According to PBE+D3(BJ), a neutral Li interstitial in LiInO2 (P4/nmm) (under +1.5% of biaxial strain in the (001) plane (on the ordered crystal's own axes), 32-atom cell, from the pure elements) has an E_form of -1.5 eV.